Calculated properties

rev-vdW-DF2 gives the transfer of one nitrogen atom from adsorbed MoNCl2 to the Mo/N-terminated β-Mo2N(001) surface to leave adsorbed MoCl2 (remark: this method missed its lab check; the saddle has no imaginary mode on a rigid slab; an earlier saddle may be higher) an Ea from the adsorbed reactant of 1.25 eV.

rev-vdW-DF2 gives the reaction SiCl* → Cl* + Si* on Ni/Si-terminated NiSi(010) (axes b < a < c) (remark: this method missed its lab check; the saddle is mainly another motion than the bond's breaking) an Ea from the adsorbed reactant of 0.48 eV.

RPBE//rev-vdW-DF2 gives the reaction HMe-amd* → Me-amd* + H* on Al/Ir-terminated IrAl(110) (HMe-amd: N,N'-dimethylacetamidine, Me-amd: N,N'-dimethylacetamidinate) an Ea from the adsorbed reactant of 0.19 eV and a TS energy vs. gas-phase reactant of 0.11 eV.

RPBE//rev-vdW-DF2 gives the reaction CH2CHCH2* → CH2CHCH* + H* on Si-terminated PtSi(011) (axes b < a < c) an Ea from the adsorbed reactant of 1.05 eV.

optB88-vdW//rev-vdW-DF2 predicts that dissociation of adsorbed CH3N(CH3)CHCHN(CH3)CH3 into adsorbed CH3N(CH2)CHCHN(CH3)CH3 and an adsorbed H atom on Ni-terminated δ-Ni2Si(100) (axes b < a < c) (remark: the same calculation in rev-vdW-DF2 missed its lab check) has an Ea from the adsorbed reactant of 0.86 eV and a TS energy vs. gas-phase reactant of -1.57 eV.

rev-vdW-DF2 gives the reaction Mo(CH2CHCH2)Cp(CO)2* → MoCp(CO)2* + CH2CHCH2* on Mo(110) precovered with 1.1 (Cp) per nm² (in-plane cell area 1.75 nm²) (remark: this method missed its lab check on clean surfaces' barriers; it may split as it lands; the saddle has no imaginary mode on a rigid slab) an Ea from the adsorbed reactant of 0.09 eV.

RPBE//rev-vdW-DF2 predicts that COH* → OH* + C* on Ru(10-11) has an Ea from the adsorbed reactant of 1.05 eV.

optB88-vdW//rev-vdW-DF2 predicts that cyclo[C(CHCH2)CHCHCHCH]* → cyclo[C(CHCH)CHCHCHCH]* + H* on Ir(111) (remark: the same calculation in rev-vdW-DF2 missed its lab check) has an Ea from the adsorbed reactant of 0.82 eV.

optB88-vdW//rev-vdW-DF2 gives cyclo[CH(O)CH2CHCHCHCHCH2CH]* → cyclo[C(O)CH2CHCHCHCHCH2CH]* + H* on Cu(111) (remark: the same calculation in rev-vdW-DF2 missed its lab check) an Ea from the adsorbed reactant of 0.83 eV.

rev-vdW-DF2 gives the decomposition of the HI adsorbate to H and I adatoms on mixed Al/Sc-terminated Al3Sc(111) (remark: this method missed its lab check; the saddle is mainly another motion than the bond's breaking) an Ea from the adsorbed reactant of 0.11 eV and a TS energy vs. gas-phase reactant of -0.43 eV.

r2SCAN+rVV10//rev-vdW-DF2 gives CH3C(C)N(a) → CH3CC(a) + N(a) on NiAl(110)-Al/Ni (remark: the same calculation in rev-vdW-DF2 missed its lab check) an Ea from the adsorbed reactant of 1.27 eV.

r2SCAN+rVV10//rev-vdW-DF2 predicts that dissociation of H from adsorbed SiH2OC(CH3)(CHC(CH3)(O)), leaving SiHOC(CH3)(CHC(CH3)(O))* with H* also adsorbed, on the Co/Si-terminated (110) facet of CoSi2 (remark: the same calculation in rev-vdW-DF2 missed its lab check) has an Ea from the adsorbed reactant of 0.14 eV.

RPBE//rev-vdW-DF2 predicts that the reaction AlH(iPr-amd)* → AlH* + iPr-amd* on Co(0001) (iPr-amd: N,N'-diisopropylacetamidinate) has an Ea from the adsorbed reactant of 0.41 eV.

optB88-vdW//rev-vdW-DF2 predicts that the dissociation of adsorbed C2H5 to adsorbed CH3 and CH2 on Si-terminated TiSi(210) (lattice constants b < c < a) (remark: the same calculation in rev-vdW-DF2 missed its lab check) has an Ea from the adsorbed reactant of 1.45 eV.

r2SCAN+rVV10//rev-vdW-DF2 gives the transfer of CH3CH(CH2)CH3 from adsorbed Al(CH3CH(CH2)CH3)Cl to the Al-terminated RuAl(100) surface leaving adsorbed AlCl (remark: the same calculation in rev-vdW-DF2 missed its lab check) an Ea from the adsorbed reactant of 1.01 eV.

rev-vdW-DF2 predicts that SiH3SiH2(ads) → SiH3(ads) + SiH2(ads) on C54-phase TiSi2(111) with Si termination (remark: this method missed its lab check) has an Ea from the adsorbed reactant of 0.21 eV.